[LDA] Sr2Mg2HfScAu4 (C222): E_f = -0.6 eV/atom